clean Ru(0001) surface, band of the skeletal bend at N bonded to two C and two Ru (mixed with the Ru-C stretch of CH2 bonded to N and Ru; one mode per cell) at the reacting site after the step NMe2* → MeN=CH2* + H* (earlier: NMe2 is adsorbed alone), A_cell = 1.0 nm²; PBEsol (remark: such values missed their lab check in r2SCAN+rVV10; the product may have lower forms); harmonic wavenumber: 566 cm-1
β-Si3N4(0001) functionalized with 6.0 NH2 and 6.0 NH per square nanometer, reaction Al-N-H* + TiCl4 → Al-N-TiCl3* + HCl (next cycle's ligand exchange; following N-H* + AlMe3 → N-AlMe2* + CH4 and then N-AlMe2* + NH3 → N-AlMe(NH2)* + CH4 and then N-AlMe(NH2)* + NH3 → N-Al(NH2)2* + CH4; the grafted Al is bonded to one N and two NH2 of the surface), lateral cell size 1.50 nm²; r2SCAN+rVV10; length of the new Ti-N bond in the product: 1.81 Å
cleavage of IrH(PF3)4* into IrH(PF3)3* and PF3* on IrSi(011) terminated by Si (axis convention b < a < c); rev-vdW-DF2; Ir-P distance in the transition state (breaking bond): 2.98 Å; magnitude of the transition state's imaginary frequency (rigid slab): 44 cm-1; net Bader charge on the adsorbate in the transition state: -0.61 e; zero-point correction to the forward barrier: -0.06 eV
AsGa, Ga–Ga defect pair (Ga(As)–Ga(As)), charge 0, spin 1, about Cs symmetry, nucleus: Ga with 3 As at 2.44 to 2.45 Å and 1 Ga at 2.57 Å, 2.57 Å from the atom with the most spin, mean of 2 alike; HSE06 (remark: the ground state is unsure); net spin on the atom (in its Voronoi cell): 0.222 electrons; net s spin on the atom (in its PAW sphere): 0.025 electrons; net p spin on the atom (in its PAW sphere): 0.164 electrons; net d spin on the atom (in its PAW sphere): 0.013 electrons
bare (10-10)-oriented GaN surface, ordered monolayer of the carboxylic acid C7HF5O2 (R-COOH → RCOO* + H*, R = pentafluorophenyl, H* on a surface anion); rev-vdW-DF2 (remark: this kind of calculation missed its lab check); packing density with the lowest energy per molecule (out of 2.43, 3.04 and 4.06): 3.04 molecules/nm²
InAs (F-43m), under a constant hydrostatic pressure of 8 GPa, in tension along [100], other stresses relaxed, stress and strain counted from the hydrostatic state; r2SCAN (remark: past the first instability in r2SCAN); transverse strain (perpendicular to the load and to [010], at 32.5% tensile strain): -11.2 %
MoO2I2 adsorbed on Mo(321) precovered with 12.6 NH per nm², 1.11 nm² cell; RPBE//rev-vdW-DF2 (remark: the same calculation in rev-vdW-DF2 missed its lab check on clean surfaces; it may split as it lands); adsorption energy (negative if bound): -2.26 eV
baddeleyite-type HfO2, C–Cu defect pair (C(O)–Cu(i)), charge 0, spin 1/2, on the O site with 4 Hf at a mean 2.20 Å, about C1 symmetry, nucleus: O with 3 Hf at 2.04 to 2.14 Å, 2.65 Å from the atom with the most spin; DD-PBE0 on HSE06 geometries; isotropic ¹⁷O hyperfine coupling a: -9.48 MHz; axial ¹⁷O hyperfine coupling b (A∥ = a + 2b): -5.23 MHz; quadrupole coupling eQVzz/h of ¹⁷O: 0.86 MHz; net spin on the atom (in its Voronoi cell): 0.032 electrons
Mg dissolved interstitially in a-SiCN:H with 21% H, defect charge +2, energetically preferred site of each cell, arithmetic mean over cells; r2SCAN (remark: the glass is a bond-switching model; the guest binds to a flaw of the glass in some cells); Bader charge of Mg: 1.73 e; net spin moment: 0.0 μB
reaction Ir(EtCp)(chd)* → Ir(chd)* + (EtCp)* on Ir(111) precovered with 7.4 O per nm², 1.61 nm² cell, chd: 1,3-cyclohexadiene; RPBE//rev-vdW-DF2 (remark: only an estimate, as no saddle converged; it binds differently on the clean surface; the clean surface's value is doubtful); energy of the transition state less that on the clean surface, both relative to the gas: 0.30 eV
amorphous indium gallium zinc oxide with an atomic ratio of In:Ga:Zn = 1:1:4, Zn atom (bonded to 4 O; to 5 O without the defect; 2.57 Å from the defect) at an O vacancy holding two H (charge 0; as two H on metals; the missing O was bonded to 1 In, 1 Ga and 2 Zn; nearest metals Ga at 1.8 Å, Zn at 2.1 Å, In at 2.4 Å, Zn at 2.6 Å and Ga at 3.3 Å); r2SCAN (remark: such values missed their lab check; a learned potential made the glass); quadrupole coupling C_Q of ⁶⁷Zn: 20.4 MHz; field-gradient asymmetry η: 0.21
shorted capacitor of monoclinic (P21/c) HfO2 (001) between RuAl(110) electrodes, 8 cation planes thick, clamped to the polar phase's lattice, twofold axis a along the polar phase's long axis, CsCl-type RuAl strained to fit the film, abrupt single-domain model; PBEsol on r2SCAN+rVV10 geometries (remark: the same calculation in HSE06 missed its lab check); electron barrier (mean of both interfaces): 1.29 eV; hole barrier (mean of both interfaces): 2.77 eV
bixbyite In2O3 (Ia-3), Zn on In's site, C2-symmetric In site, neutral, 1 unpaired electron, 1e20 defects/cm³; HSE06 (partly with r2SCAN force constants) + T-matrix and Boltzmann transport (remark: the same calculation in r2SCAN missed its lab check; leaves out scattering by the defect's spin or reorientation; the change in the bonds probably reaches beyond the atoms calculated); mean phonon-defect scattering rate from the mass change alone (0.5 THz): 0.0027 ns⁻¹; mean phonon-defect scattering rate from the mass change alone (1 THz): 0.042 ns⁻¹; mean phonon-defect scattering rate from the mass change alone (1.5 THz): 0.21 ns⁻¹; mean phonon-defect scattering rate from the mass change alone (2 THz): 0.67 ns⁻¹; mean phonon-defect scattering rate from the mass change alone (3 THz): 4.1 ns⁻¹; mean phonon-defect scattering rate from the mass change alone (4 THz): 18 ns⁻¹
Ba-doped polar orthorhombic HfO2 (Pca2₁) with Ba on 6.25% of cation sites and charge-compensating vacancies on 3.12% of O sites, film constrained in plane to the (111) net of the polar phase, biaxially strained by 0%, own lowest-energy orientation, alloy modeled by one Hf30Ba2O62 SQS; HSE06 on r2SCAN+rVV10 geometries (remark: not checked against measurements); highest filled level relative to the polar Pca21 film's (aligned at the anions): 0.00 eV; lowest empty level relative to the polar Pca21 film's (aligned at the anions): 0.00 eV
orthorhombic Hf0.5Zr0.5O2 MIM structure with W(001) electrodes, O atom (bonded to 1 Hf at 1.98 Å and 1 Zr at 1.99 Å with an angle of 153°; 2.8 Å from the defect's centre; 4.2 Å into the orthorhombic Hf0.5Zr0.5O2 from the electrode's outer plane that the polarization points away from) at N on O's site (1.8 Å into the orthorhombic Hf0.5Zr0.5O2 from the electrode's outer plane that the polarization points away from) in a stack; LAK ΔSCF on r2SCAN geometries (remark: atoms' shifts narrowly missed their lab check; one small model of the interface; the shift's zero is unsure by a few tenths of an eV); core-level O 1s binding-energy shift (relative to the mean line 3 to 5.5 Å from the metal in the orthorhombic Hf0.5Zr0.5O2 without the defect): -0.91 eV
gaseous NiOF, name: fluorooxonickel; G0W0@ωB97X-D3(BJ)//ωB97X-D3(BJ) (remark: not checked against measurements); binding energy of occupied level 13 (counted from the highest, with levels of like energy grouped): 14.4 eV; binding energy of occupied level 14 (counted from the highest, with levels of like energy grouped): 15.7 eV; binding energy of occupied level 15 (counted from the highest, with levels of like energy grouped): 16.4 eV; binding energy of occupied level 16 (counted from the highest, with levels of like energy grouped): 17.2 eV; binding energy of occupied level 17 (counted from the highest, with levels of like energy grouped): 28.5 eV; binding energy of occupied level 18 (counted from the highest, with levels of like energy grouped): 31.0 eV
AlCTi2 (P63/mmc), He bound to the C vacancy; RPBE on rescaled r2SCAN geometries (remark: not checked against measurements); log10 of the vacancies per host atom needed to trap half of the He (100 °C): -1.8; log10 of the vacancies per host atom needed to trap half of the He (400 °C): -1.1; log10 of the vacancies per host atom needed to trap half of the He (800 °C): -0.8
MgO (Fm-3m), Au on Mg's site, charge 0, spin 1/2, about D4h symmetry, nucleus: O with 5 Mg at 1.93 to 2.10 Å and 1 Au at 2.36 Å, 2.36 Å from the atom with the most spin, mean of 2 alike; DD-PBE0 on HSE06 geometries; isotropic ¹⁷O hyperfine coupling a: 11.6 MHz; axial ¹⁷O hyperfine coupling b (A∥ = a + 2b): 1.32 MHz; quadrupole coupling eQVzz/h of ¹⁷O: 0.14 MHz; net spin on the atom (in its Voronoi cell): -0.014 electrons
the gas-phase ligand exchange SiBr4 + SiCl4 → SiBr3Cl + SiBrCl3; transition-state theory with Eckart tunneling on PW6B95-D3(BJ)//ωB97X-D3(BJ) (remark: not checked against measurements); log10 of the rate constant in cm³ molecule⁻¹ s⁻¹ (100 °C, high-pressure limit): -42.9; log10 of the rate constant in cm³ molecule⁻¹ s⁻¹ (200 °C, high-pressure limit): -37.0; log10 of the rate constant in cm³ molecule⁻¹ s⁻¹ (300 °C, high-pressure limit): -33.0; log10 of the rate constant in cm³ molecule⁻¹ s⁻¹ (400 °C, high-pressure limit): -30.2
CuCl(110) surface, reaction Cu* + Cl* + H2(g) → CuH* + HCl(g) at a top Cu atom (originally bonded to 3 Cl), A = 1.60 nm² per surface cell; r2SCAN+rVV10 (remark: not checked against measurements; the whole slab distorted, so it may not be the real surface); reaction energy of the ligand's uptake: 0.50 eV
bare cubic TaN(100), distorted, C atom (bonded to 3 H and C; one of 2 alike) of intact adsorbed ZnEt2, coverage 0.65 per nm²; r2SCAN+rVV10 (remark: the thin slab distorts; the surface is metastable, as it has a lower form); shortest bond length C-H: 1.09 Å; longest bond length C-H: 1.10 Å; bond length C-C: 1.53 Å; height above the adsorbate-free surface's top heavy atom: 2.6 Å
amorphous Ga-Zn oxide (Ga:Zn = 1:5), O atom (bonded to 1 Ga and 2 Zn; 3.37 Å from the defect) at an O vacancy holding two H (charge +2; as one H on metal and a hydroxyl; the missing O was bonded to 2 Ga and 1 Zn; nearest metals Ga at 1.7 Å, Zn at 2.0 Å, Ga at 2.9 Å, Zn at 3.0 Å and Ga at 3.3 Å); LAK on r2SCAN geometries (remark: such values missed their lab check; a learned potential made the glass); quadrupole coupling C_Q of ¹⁷O: -4.39 MHz
hydroxylated α-phase Al2O3(0001) at 15.3 bridging OH per nm², reaction O-H* + SnMe4 → O-SnMe3* + CH4 (first ligand exchange), lateral cell size 1.37 nm²; HSE06-D3(BJ)//r2SCAN+rVV10 (remark: r2SCAN+rVV10 missed its lab check on barriers); activation barrier (from the adsorbed state): 1.89 eV; transition-state energy (relative to the separated reactants): 1.27 eV; reverse barrier (from the adsorbed products): 2.50 eV; overall barrier (largest rise from any state to a later one, desorption included): 1.89 eV
bilayer of a-Al2O3 on top of a-InGa3Zn2O8, O atom (bonded to 2 Al at 1.73 to 1.75 Å with an angle of 98°; 1.6 Å from the defect's centre; 2.7 Å into the amorphous Al2O3 from the interface) at an O vacancy (charge +2; 1.2 Å into the amorphous Al2O3 from the interface) in a stack; HSE06 (remark: one small model of the interface; includes a wider rearrangement of the stack; atoms move off their sites); intrinsic-atomic-orbital (IAO) charge of O (ground state): -0.95 e